First-principles data

rev-vdW-DF2 run on reaction tmm* → CH2CCH2* + CH2* on Al-terminated NiAl(100), tmm: trimethylenemethane finished: length of the breaking C-C bond at the TS = 2.13 angstrom, ν‡ (magnitude of the imaginary frequency, fixed slab) = 335 1/cm, q_ads(TS), net Bader charge = -2.62 e, ZPE(TS) − ZPE(reactant state) = -0.14 eV
rev-vdW-DF2 run on CH2CCH* fragmentation step giving CH2C* + CH* on a RuAl(110) slab with an Al/Ru mixed termination finished: length of the breaking C-C bond at the TS = 1.88 angstrom, ν‡ (magnitude of the imaginary frequency, fixed slab) = 188 1/cm, q_ads(TS), net Bader charge = -1.35 e, ZPE(TS) − ZPE(reactant state) = -0.07 eV